DFT results

| compound | case | method | remark | ΔEB(O 1s, initial state) with respect to the pristine-film O average [eV] | initial-state oxygen 1s core-electron binding energy minus that of the same atom without the defect [eV] |
|---|---|---|---|---|---|
| amorphous InGaZnO4 (cooled at 3 K/ps) | O atom (neighbours Ga at 1.88 Å (which has 4 O), In at 2.19 Å (7 O), In at 2.19 Å (6 O); 3.26 Å from the defect) at an O vacancy holding one H (charge +1; as H on metal; the missing O was bonded to 2 Ga and 1 Zn; nearest metals Ga at 1.7 Å, Zn at 1.8 Å, Ga at 2.1 Å, Zn at 3.6 Å and In at 3.6 Å) | DFT-r2SCAN | not checked against measurements; a learned potential made the glass; includes a lasting rearrangement of the glass; without the cell's charged background, about 0.2 eV higher per unit of positive charge; with the core hole its sign may differ | -0.41 | -0.68 |